Computed values

At the r²SCAN+rVV10 level, K2SnCl4F2 (space group C2/m) shows an electric field gradient (EFG) V<sub>zz</sub> at potassium nuclei of 0.86 ×10²¹ V/m², a K quadrupolar asymmetry parameter η<sub>Q</sub> of 0.37, an unsigned quadrupole coupling constant (QCC) of K of 1.25 MHz, a highest pure quadrupole resonance frequency of potassium of 0.638 MHz, an electric field gradient (EFG) V<sub>zz</sub> at tin nuclei of -3.53 ×10²¹ V/m² and a Sn quadrupolar asymmetry parameter η<sub>Q</sub> of 0.16.

According to DFT-r2SCAN, BaAuF6 (space group C2/m) has an electric field gradient (EFG) V<sub>zz</sub> at barium nuclei of -19.0 ×10²¹ V/m², a Ba quadrupolar asymmetry parameter η<sub>Q</sub> of 0.49, an unsigned quadrupole coupling constant (QCC) of Ba of 109 MHz and a highest pure quadrupole resonance frequency of barium of 56.5 MHz.

According to r²SCAN+U, ZnMnO3 (space group C2/m) has an electric field gradient (EFG) V<sub>zz</sub> at zinc nuclei of 2.57 ×10²¹ V/m², a Zn quadrupolar asymmetry parameter η<sub>Q</sub> of 0.66, an unsigned quadrupole coupling constant (QCC) of Zn of 7.59 MHz, a highest pure quadrupole resonance frequency of zinc of 2.12 MHz, an electric field gradient (EFG) V<sub>zz</sub> at manganese nuclei of -0.64 ×10²¹ V/m² and a Mn quadrupolar asymmetry parameter η<sub>Q</sub> of 0.63.

At the DFT-r2SCAN level, Na<sub>2</sub>Cd(SO<sub>4</sub>)<sub>2</sub> (sodium cadmium sulfate) (space group #15) shows an electric field gradient (EFG) V<sub>zz</sub> at sodium nuclei of 0.59 ×10²¹ V/m², a Na quadrupolar asymmetry parameter η<sub>Q</sub> of 0.57, an unsigned quadrupole coupling constant (QCC) of Na of 1.49 MHz, a highest pure quadrupole resonance frequency of sodium of 0.783 MHz, an electric field gradient (EFG) V<sub>zz</sub> at cadmium nuclei of 8.33 ×10²¹ V/m² and a Cd quadrupolar asymmetry parameter η<sub>Q</sub> of 0.37.

At the DFT-r2SCAN level, Ag<sub>2</sub>In<sub>3</sub>RhY<sub>3</sub> (space group #189) shows an electric field gradient (EFG) V<sub>zz</sub> at indium nuclei of -2.91 ×10²¹ V/m², an In quadrupolar asymmetry parameter η<sub>Q</sub> of 0.48, an unsigned quadrupole coupling constant (QCC) of In of 54.3 MHz and a highest pure quadrupole resonance frequency of indium of 8.89 MHz.

At the DFT-r2SCAN level, BaCaLa<sub>2</sub>Ni (space group #123) shows an electric field gradient (EFG) V<sub>zz</sub> at barium nuclei of 1.76 ×10²¹ V/m², a Ba quadrupolar asymmetry parameter η<sub>Q</sub> of 0.00, an unsigned quadrupole coupling constant (QCC) of Ba of 10.1 MHz, a highest pure quadrupole resonance frequency of barium of 5.03 MHz, an electric field gradient (EFG) V<sub>zz</sub> at calcium nuclei of -5.86 ×10²¹ V/m² and a Ca quadrupolar asymmetry parameter η<sub>Q</sub> of 0.00.

At the DFT-r2SCAN level, HoLiO<sub>8</sub>W<sub>2</sub> (space group #13) shows an electric field gradient (EFG) V<sub>zz</sub> at lithium nuclei of 0.106 ×10²¹ V/m², a Li quadrupolar asymmetry parameter η<sub>Q</sub> of 0.72, an unsigned quadrupole coupling constant (QCC) of Li of 0.103 MHz, a highest pure quadrupole resonance frequency of lithium of 0.056 MHz, an electric field gradient (EFG) V<sub>zz</sub> at tungsten nuclei of -24.0 ×10²¹ V/m² and a W quadrupolar asymmetry parameter η<sub>Q</sub> of 0.98.

According to r²SCAN+rVV10, AlBrCl<sub>4</sub>Sn (space group #12) has an electric field gradient (EFG) V<sub>zz</sub> at bromine nuclei of -21.6 ×10²¹ V/m², a Br quadrupolar asymmetry parameter η<sub>Q</sub> of 0.53, an unsigned quadrupole coupling constant (QCC) of Br of 161 MHz and a highest pure quadrupole resonance frequency of bromine of 84.4 MHz.